Ti6Al2InN3 (space group C2/m) was studied in HSE06, where its mean density of states in a window of roughly ±0.4 eV centred on EF equals 0.331 states/eV per atom, its frequency of the highest optical mode at Γ in the computed cell equals 631.6 cm-1 and its enthalpy of mixing ΔH_mix from the R-3m end members Ti2InN and Ti2AlN equals 3.481 meV atom⁻¹. Sr8RuIr3 (space group Pm-3m) (+2% uniaxial strain along [111], other dimensions held) was studied in r2SCAN (remark: doubtful: the average over energy may be far from the value at the Fermi level itself, and can even change the other way), where its mean density of states in a window of roughly ±0.4 eV centred on EF equals 0.745 states/eV per atom. Hf6Nb2VIn3 (space group Cmmm) was studied in PBEsol+SOC, where its mean density of states in a window of roughly ±0.4 eV centred on EF equals 0.974 states/eV per atom and its largest single-atom μ_orb (magnitude) equals 0.079 Bohr magnetons. HfTaS2Se2 (space group P2/m) was studied in HSE06+D3(BJ), where its mean density of states in a window of roughly ±0.4 eV centred on EF equals 0.296 states/eV per atom. Within BLYP, BeCu2GeSe4 (space group I-42m) is found to have a mean density of states in a window of roughly ±0.4 eV centred on EF of 0.371 states/eV per atom. Within PBEsol, δ-AuSn is found to have a mean density of states in a window of roughly ±0.4 eV centred on EF of 0.333 states/eV per atom. Ti3Sn2S5Se5 (space group P3m1) (at 8 GPa) was studied in OFR2, where its mean density of states in a window of roughly ±0.4 eV centred on EF equals 0.249 states/eV per atom. HfSi5C4Ge2 (space group P3m1) was studied in HSE06, where its mean density of states in a window of roughly ±0.4 eV centred on EF equals 0.179 states/eV per atom.